Computed values

a-SiO₂, one Ne atom by rev-vdW-DF2 on r2SCAN+rVV10 geometries (remark: not checked against measurements; a learned potential made the glass) => energy barrier for permeation from the gas phase to the highest saddle point on the most favourable path through the glass, median across 5 simulation cells 0.41 eV, 5-cell median of the bottleneck energy on the easiest diffusion path through the glass, relative to the most stable site 0.51 eV
porous organosilicate glass (SiCOH) with two methyl groups to three Si (modelled as Si27C18O45H54), one N2 molecule, at one cell's bottleneck, centred 2.7 Å from the nearest atom of the undisturbed glass, closest contact N to H 2.87 Å by r2SCAN on r2SCAN+rVV10 geometries (remark: not checked against measurements; the glass is a bond-switching model; the top is approximate, as no saddle converged) => permeation barrier (highest point on the lowest-barrier path through the glass, relative to the free gas) -0.02 eV, diffusion barrier (highest point on the lowest-barrier path through the glass, relative to the lowest-energy site) 0.02 eV